Simulation summary

rVV10 gives Ni_Ga in 2H β-GaSe (site fraction 1/16) a total magnetic moment per cell of 1.062 μB and a largest single-site spin moment (m_max) of 0.684 μB. GGA-PBEsol predicts that Si_Ga in Na3GaI4 [I4/mmm] (site fraction 1/4) (remark: doubtful) has a total magnetic moment per cell of 0.333 μB and a largest single-site spin moment (m_max) of 0.155 μB. MS-B86bl gives Ge_Si in WMn2Si [P4/mmm] (site fraction 1/8) (remark: doubtful: the moment doesn't fit the electron count, so bands are partly filled on this k-mesh) a total magnetic moment per cell of 0.612 μB and a largest single-site spin moment (m_max) of 0.049 μB. PBEsol+D3(BJ) predicts that S_O (site 3 of 4) in K6CuSi2O8 [P-1] (12.5% S-doped) has a total magnetic moment per cell of 1 μB and a largest single-site spin moment (m_max) of 0.497 μB. GGA-PBEsol predicts that P substituting for S (5-fold site) in Ba6ZrS8 [Fm-3m] (1 in 16) has a total magnetic moment per cell of 1 μB and a largest single-site spin moment (m_max) of 0.459 μB. r2SCAN+D3(BJ)-ATM gives Sn_Nb in Cs2AgNbSe4 [Fddd] (site fraction 1/4) a total magnetic moment per cell of 1 μB and a largest single-site spin moment (m_max) of 0.099 μB. DFT-LDA gives As substituting for Mo (site 2 of 2) in Zn3Mo2O9 [P21/m] (1 in 4) (remark: doubtful: the moment doesn't fit the electron count, so bands are partly filled on this k-mesh) a total magnetic moment per cell of 0.850 μB and a largest single-site spin moment (m_max) of 0.139 μB. BLYP predicts that Te substituting for I (site 2 of 2) in Na5BrI4 [I4/mmm] (1 in 12) has a total magnetic moment per cell of 1.001 μB and a largest single-site spin moment (m_max) of 0.405 μB. vdW-DF-cx predicts that N_O in Rb2BaO2 [C2/m] (site fraction 1/14) (remark: doubtful: the moment doesn't fit the electron count, so bands are partly filled on this k-mesh) has a total magnetic moment per cell of 1.169 μB and a largest single-site spin moment (m_max) of 1.054 μB. r2SCAN+D4 gives V_F^× (site 1 of 3) in CuZnF5 [C2/c] (28-atom supercell) (remark: not the ground state) a total magnetic moment per cell of 5 μB and a largest single-site spin moment (m_max) of 1.197 μB. HSE gives V_Rh^× (site 1 of 4) in Rh9Co2Zn [P4/mmm] (48-atom supercell) (remark: doubtful: the cells may be in different spin or electronic states, so their differences needn't come from the stated change) a total magnetic moment per cell of 28.35 μB. PBEsol+SOC gives Zr_i^× in ZrVAt6 [P-31m] (24-atom supercell) (remark: doubtful: the moment doesn't fit the electron count, so bands are partly filled on this k-mesh) a total magnetic moment per cell of 10.04 μB, a largest single-site spin moment (m_max) of 2.420 μB and a largest orbital moment magnitude on any atom of 0.135 μB.